First-principles data

formula; symmetry; method; shear modulus [GPa]; Young's modulus [GPa]
SrPbO3; Imma, no. 74; r²SCAN+rVV10; 49; 129
CaNiGe3; I4mm, no. 107; DFT (r2SCAN); 39; 102
Y3GeN2; P63/mmc, no. 194; DFT (r2SCAN); 82; 203
ScZrPb; P4/nmm, no. 129; DFT (r2SCAN); 35; 92